GGA-PBEsol predicts that Sc2InGaO6 (R3) (-1.2% biaxial strain in the (0001) plane) has a lattice constant a of 5.225 Å, a lattice constant c of 14.32 Å, a density of 5.449 g/cm³, a mean distance to the nearest neighbour of 2.010 Å, a shortest distance from O to its first shell of neighbours of 1.953 Å and a longest distance from O to its first shell of neighbours of 2.280 Å.
r²SCAN predicts that TaRuIrCo (Pmmm) (ε_[100] = +1.6%, uniaxial) has a lattice constant a of 3.829 Å, a lattice constant b of 3.778 Å, a lattice constant c of 3.833 Å, a density of 15.97 g/cm³, a mean distance to the nearest neighbour of 2.690 Å and a shortest distance from Ru to its first shell of neighbours of 2.690 Å.
GGA-PBEsol predicts that In4B4As3Sb5 (Pmm2) has a lattice constant a of 3.918 Å, a lattice constant b of 3.960 Å, a lattice constant c of 24.10 Å, a density of 5.934 g/cm³ and a mean distance to the nearest neighbour of 2.373 Å.
GGA-PBE gives Hf2ZrCN2 (C2) ((001) biaxial strain, ε = -2.4%) a lattice constant a of 5.486 Å, a lattice constant b of 9.523 Å, a lattice constant c of 5.692 Å, a density of 11.51 g/cm³, a mean distance to the nearest neighbour of 2.253 Å and a shortest distance from Hf to its first shell of neighbours of 2.242 Å.